Computed values

K₂AuCuS₂ (space group C2/m, No. 12)
functional: DD-RSH-CAM
theoretical Eg^dir: 3.565 eV

Cd₂OTe (space group I4̄2d, No. 122), (001) biaxial strain, ε = -1.5%
functional: PBEsol
electronic DOS in a window of about ±0.2 eV centered on the Fermi energy: 0.121 states/eV per atom
total energy per atom referenced to zero strain: 1.165 meV atom⁻¹
mean biaxial stress (tension positive): -0.550 GPa

Cd₂Mg₃S₃Se₂ (space group R3m, No. 160)
functional: PET-MAD-S 1.6 (machine-learned potential)
lowest optical phonon frequency at Γ (imaginary shown as negative): 27.49 cm^-1

HgCd₅S₄Te₂ (space group R3, No. 146)
functional: Stillinger-Weber (force field)
cell volume per atom: 28 Å3/atom

Zn₄Pt₂InAl (space group P6̄m2, No. 187)
functional: r2SCAN+SOC
cell volume per atom: 16 Å3/atom

Nb₂MoRu (space group Fm3̄m, No. 225)
functional: PBEsol
electronic DOS in a window of about ±0.2 eV centered on the Fermi energy: 0.540 states/eV per atom
average Fermi velocity: 3.588 10⁵ m/s
directionally averaged bare plasma frequency: 4.739 eV
orientation-averaged ρλ product: 13.24 10⁻¹⁶ Ω m²

iodine trifluoride (space group Cmc2₁, No. 36), pressurized to 2 GPa
functional: LDA
remark: doubtful: it relaxed to a cell whose proportions differ from the given one's by over 8%; without LO-TO splitting
highest-frequency Γ mode without LO–TO splitting: 554 cm^-1

MoSi2-type Au₂Al (space group I4/mmm, No. 139), +3% biaxial strain parallel to (110), zero out-of-plane strain
functional: HSE06
lowest optical phonon frequency at Γ (imaginary shown as negative): 57.97 cm^-1

C15 ZrCo₂, [001] axis strained uniaxially by -0.8%
functional: PBEsol+DMFT
maximum long-time d-shell magnetic moment in the paramagnetic phase: 0.231 μ_B
maximum instantaneous local moment of a d shell: 1.479 μ_B
quasiparticle mass renormalisation: 1.411

MgCdZr₂Zn₂ (space group Imma, No. 74)
functional: HSE06
theoretical band gap: 0.0 eV

YNbGe (space group P4/nmm, No. 129)
functional: PET-MAD-S 1.6 (machine-learned potential)
remark: doubtful: the cell is unstable against strain in DFT
Voigt–Reuss–Hill shear modulus: 32.02 GPa
Hill-averaged Young's modulus: 85.17 GPa
elastic stiffness coefficient c11: 114.5 GPa
elastic stiffness coefficient c12: 107.8 GPa
elastic stiffness coefficient c13: 44.12 GPa
elastic stiffness coefficient c33: 134.9 GPa

L12 TiIr₃, (001) biaxial strain, ε = -1%
functional: r²SCAN
density: 18.34 g/cm³
⟨dNN⟩: 2.696 Å
smallest first-neighbour distance of titanium: 2.696 Å
maximum distance from Ti to its first-shell neighbors: 2.723 Å
strain along the (001) plane normal: 1.012 %

Be₅Se₂Te₃ (space group I4̄m2, No. 119)
functional: mBJ
harmonic average of the effective mass of holes over crystal directions: 0.397 m_0

Y₂CuIn (space group Fm3̄m, No. 225)
functional: rSCAN
cell volume per atom: 24 Å3/atom

Cs₃RbSe₂ (space group P4̄m2, No. 115)
functional: AK13
direction-averaged optical dielectric constant: 2.857
static refractive index n(0) averaged over directions: 1.690

In₃BN₂P₂ (space group P4̄m2, No. 115), (001) biaxial strain, ε = -0.75%
functional: HSE06
remark: without LO-TO splitting
highest-frequency Γ mode without LO–TO splitting: 670 cm^-1